DFT (PBEsol) run on ordered W0.5Mo0.5O3 in P4cc, #103, -2.4% biaxial strain in the (001) plane, other dimensions held (remark: without LO-TO splitting) finished: ω_max(Γ) = 1044 cm^-1